Simulation summary

Q: What does r²SCAN+rVV10 give for BaSr₅Bi₄ (#12)?
A: The ħω_p is 0.33 eV, the v_F,rms is 2.76 ×10⁵ m/s, the ω_p,min is 0.20 eV, the ω_p,max is 0.48 eV and the ρλ along the most favorable axis is 763 ×10⁻¹⁶ Ω m².

Q: What does HSE give for TlCuRuCl₆ (#4)?
A: The max abs(m) in Ru atomic spheres is 0.73 Bohr magnetons and the max abs(m) in Cu atomic spheres is 0.65 Bohr magnetons.

Q: What does r²SCAN+rVV10 give for Rb₂Ce₂Se₅ (#64)?
A: The closest Ce–Se contact distance is 2.84 angstrom and the closest Rb–Se contact distance is 3.40 angstrom.

Task: estimate the r²SCAN result for In₇IrTaO₈ (#216).
Answer: bulk elastic modulus 113 GPa

Task: estimate the r²SCAN result for HoNi10Si2 (P4/nmm).
Answer: closest Ni–Si contact distance 2.29 angstrom, NN Ni–Ni separation 2.37 angstrom and closest Ho–Ni contact distance 2.86 angstrom

Task: estimate the HSE result for La2PdSe3 (Pnma).
Answer: calculated bandgap 0.77 eV

Q: What does r²SCAN give for Ta₄V₂C₃As₃ (#15)?
A: The closest V–C contact distance is 2.12 angstrom, the closest Ta–C contact distance is 2.19 angstrom and the closest V–As contact distance is 2.57 angstrom.

Q: What does r²SCAN give for AgPtPS2 (Cmc21)?
A: The modulus of rigidity is 34.2 GPa, the Young's modulus is 93.0 GPa, the Poisson ratio (ν) is 0.36, the density ρ is 7.19 g cm⁻³, the inverse volume compressibility is 109 GPa and the elastic anisotropy index Aᵁ is 1.8.

Q: What does r²SCAN give for IrCu₂Zn₂ (#15)?
A: The product of resistivity and electron mean free path along the least favourable axis is 14.8 ×10⁻¹⁶ Ω m².

Task: estimate the r²SCAN result for TiCo₄Cu (#216).
Answer: single-crystal elastic constant C11 239 GPa, single-crystal elastic constant C12 146 GPa and single-crystal elastic constant C44 79.4 GPa

Task: estimate the r²SCAN+rVV10 shifted to the HSE06 gap result for Cs₂Zn₃S₄ (#72).
Answer: refractive index n along [100] at λ = 589 nm 2.22, b-axis refractive index at 589 nm 2.22 and refractive index for 589 nm light polarised parallel to the c-axis 2.16

Q: What does r²SCAN give for La2Zn2Ga (Cmmm)?
A: The absorption cross section per unit volume of a small sphere in water from 400 to 700 nm is 19 μm²/μm³ and the absorption cross section per unit volume of a small sphere in water from 700 to 1350 nm is 5.4 μm²/μm³.

Q: What does r²SCAN give for Ni9SnGe2 (P4/mmm)?
A: The magnetization is 0.037 T and the spin polarization at the Fermi level is -50 %.

Q: What does r²SCAN give for Cd2P2O7 (P-1)?
A: The single-crystal elastic constant C45 is -9.3 GPa, the single-crystal elastic constant C46 is -0.5 GPa and the single-crystal elastic constant C56 is 1.1 GPa.

Q: What does r²SCAN give for Y₄NiRu₃ (#139)?
A: The V/N is 19.5 Å^3/atom.

Task: estimate the r²SCAN result for Ca₈RhIn₂ (#12).
Answer: single-crystal elastic constant C44 16.8 GPa, single-crystal elastic constant C55 11.7 GPa, single-crystal elastic constant C66 18.7 GPa, single-crystal elastic constant C15 -1.9 GPa, single-crystal elastic constant C25 4.1 GPa and single-crystal elastic constant C35 -4.3 GPa